Simulation summary

compound; symmetry; functional; result
C4H10N2S4; P2_1/c; rVV10; CBM effective mass 1.41 m_e
NbNiGe; P4/nmm; RPA@r²SCAN; enthalpy of formation -0.48 eV/atom